When wurtzite Al0.67Sc0.33N with 6.25% Mg on the cation sublattice compensated by V_N on 2.08% of N sites (no applied stress, one SQS realization with cell contents Al29Sc16Mg3N47, uniformly poled (one domain)) is calculated with r²SCAN+rVV10 (remark: not checked against measurements), the stress-form piezoelectric constant (e33) is 2.67 C/m², the stress-form piezoelectric constant (e31) is -0.68 C/m², the stress-form piezoelectric constant (e15) is -0.26 C/m² and the e31,f is -2.52 C/m².
When the reaction Al* + 3 F* + 3 SiI4(g) → Al vacancy + AlI3(g) + 3 SiFI3(g) at a top Al atom (originally bonded to 3 F and 3 O) on F-terminated α-Al2O3(0001) (10.2 F/nm²) (after surface restructuring, in a cell of 1.37 nm²) is calculated with HSE06-D3(BJ)//r²SCAN+rVV10 (remark: r2SCAN+rVV10 missed its lab check on which materials etch; the starting site has a lower form; the surface has many rebuilt forms, and lower ones may exist), the ΔE_rxn per atom removed (overall reaction) is 3.98 eV.